Computed values

Within RPBE, platinum cobalt oxide (#166) (delafossite structure, in shear on (0001) along [0-110], other stresses relaxed) (remark: not checked against measurements) is found to have a critical engineering shear strain at the stress peak of 35 %.

gallium phosphide (#216) (pure shear stress on the (111) plane in the [11-2] direction) was studied in r²SCAN (remark: not checked against measurements; another distortion may set in much earlier), where its critical engineering shear strain at the stress peak equals 42 %.

Within PBEsol, CuAl2 (I4/mcm) (C16 structure, in shear on (110) along [001], other stresses relaxed) (remark: not checked against measurements; in r2SCAN an instability sets in before the peak) is found to have a critical engineering shear strain at the stress peak of 35 %.

tin (#141) (white-tin-type structure, (010)[100] shear, other stresses relaxed) was studied in r²SCAN (remark: not checked against measurements), where its critical engineering shear strain at the stress peak equals 15.8 %.

Within r²SCAN, germanium nitride (#176) (β-Si3N4-type phase, (01-10)[0001] slip system, shear with all other strains free to relax) (remark: not checked against measurements) is found to have a critical engineering shear strain at the stress peak of 21 %.

intermetallic Ni3Sn4 (#12) (Ni3Sn4-type structure, axes b < c < a, β = 105°, in shear on (010) along [001], other stresses relaxed) was studied in RPBE (remark: not checked against measurements), where its critical engineering shear strain at the stress peak equals 21 %.

Within RPBE, cadmium sulphide (#186) (B4 structure, fully relaxed (pure) shear in the (10-10)[-12-10] system) (remark: not checked against measurements) is found to have a critical engineering shear strain at the stress peak of 29.8 %.

SrF2 (Fm-3m) (fluorite-type structure, in shear on (001) along [110], other stresses relaxed) was studied in PBEsol (remark: not checked against measurements; in r2SCAN an instability sets in before the peak), where its critical engineering shear strain at the stress peak equals 26.5 %.

Within r²SCAN, silicon carbide (#186) (6H, (0001)[2-1-10] shear, all other stress components relaxed) (remark: not checked against measurements; the crystal gives way abruptly) is found to have a critical engineering shear strain at the stress peak of 31.5 %.

intermetallic Cu3Sn (#59) (Strukturbericht D0_a, b < c < a setting, shearing along [010] on (001), other stresses held at zero) was studied in RPBE (remark: not checked against measurements), where its critical engineering shear strain at the stress peak equals 12.2 %.

intermetallic AuSn (#194) (NiAs-type crystal, [-12-10] shear loading on (10-10), cell otherwise free to relax) was studied in r²SCAN (remark: not checked against measurements; in r2SCAN an instability sets in before the peak), where its critical engineering shear strain at the stress peak equals 31.5 %.

Ag3Sn (Pmmn) (D0a structure, axes b < c < a, in shear on (010) along [100], other stresses relaxed) was studied in RPBE (remark: not checked against measurements), where its critical engineering shear strain at the stress peak equals 12.2 %.

Within PBEsol, aluminum nitride (#216) (pure shear stress on the (111) plane in the [1-10] direction) (remark: not checked against measurements) is found to have a critical engineering shear strain at the stress peak of 28 %.

ZnTe (F-43m) (in shear on (111) along [11-2], other stresses relaxed) was studied in r²SCAN (remark: not checked against measurements; another distortion may set in much earlier), where its critical engineering shear strain at the stress peak equals 56 %.

zirconium dioxide (#29) (polar orthorhombic structure with a > c > b, (001) plane sheared in the [100] direction, all other stresses relaxed to zero) was studied in RPBE (remark: not checked against measurements; the functionals may not fail in the same way), where its critical engineering shear strain at the stress peak equals 3.0 %.

zirconium carbide (#225) (pure shear stress on the (110) plane in the [1-10] direction) was studied in RPBE (remark: not checked against measurements; in r2SCAN an instability sets in before the peak), where its critical engineering shear strain at the stress peak equals 28 %.

nickel trialuminide (#62) (cementite-type structure, axes c < a < b, in shear on (010) along [001], other stresses relaxed) was studied in RPBE (remark: not checked against measurements), where its critical engineering shear strain at the stress peak equals 17.5 %.

Within r²SCAN, germanium telluride (#160) (polar rhombohedral structure, shear on the (01-1-1) plane along [10-11], other stress components relaxed) (remark: not checked against measurements; the functionals may not fail in the same way; the crystal gives way abruptly) is found to have a critical engineering shear strain at the stress peak of 3.9 %.

Ni3Al (Pm-3m) (L12 structure, in shear on (111) along [1-10], other stresses relaxed) was studied in PBEsol (remark: not checked against measurements), where its critical engineering shear strain at the stress peak equals 16.2 %.